Simulation summary

compound; symmetry; theory; remark; magnetic moment [μ_B/atom]
baddeleyite-type HfO2; -; r2SCAN+rVV10; -; 0.00
CeMoO3; Pnma; r2SCAN+U; the magnetic order is undecided; 0.20
KNa3TeO5; C2/m; r2SCAN+rVV10; -; 0.00
La2CuAs2; P63/mmc; DFT (r2SCAN); -; 0.00
Mn(NH3)H2; C2/m; r2SCAN+rVV10; -; 0.00
α-MgCl2; R-3m; vdW-DF-cx; -; 0.00
ordered Zr0.25Ti0.75Rh; Cmmm; DFT (r2SCAN); -; 0.00
BaTiS3; P63mc; r2SCAN+rVV10; -; 0.00
Ti5Mn7H3; P3; DFT (r2SCAN); -; 0.62
RbBiF4; P4/mmm; DFT (r2SCAN); -; 0.00
RbCr5Te8; C2/m; DFT (r2SCAN); -; 1.07
Bi2AlS4Br; C2/m; HSE06+D3; -; 0.00